Calculations on Ga₃PAs₂ (I4̄m2, no. 119) (using the In₃PAs₂ cell parameters) with DFT-PBEsol yield a bulk modulus B0 of 20 GPa.
Calculations on Rh₂Ga₂Sn (P3̄m1, no. 164) with PET-OMat-S (machine-learned potential) yield a bulk modulus B0 of 119 GPa.
Calculations on LuCl₃ (P6₃/m, no. 176) (using the NpCl₃ cell parameters) with DFT-PBEsol yield a bulk modulus B0 of 23 GPa.
Calculations on ZnGeAs2 (P-4m2) with PET-OMat-S (machine-learned potential) yield a bulk modulus B0 of 59 GPa.
With SevenNet-0 (machine-learned potential), we obtain for Mg₃VRh₄ (R3̄m, no. 166) a bulk modulus B0 of 165 GPa.
With DFT-PBEsol, we obtain for Au₃Bi (Pmmn, no. 59) a bulk modulus B0 of 112 GPa.
When ThS (Fm-3m) is measured, the bulk modulus is 145 GPa (static compression). Calculations on ThS (Fm-3m) with MACE-MPA-0 (machine-learned potential) yield a bulk modulus B0 of 114 GPa.
With PET-OMAD-S (machine-learned potential), we obtain for ScHfP₂ (P4/mmm, no. 123) a bulk modulus B0 of 129 GPa.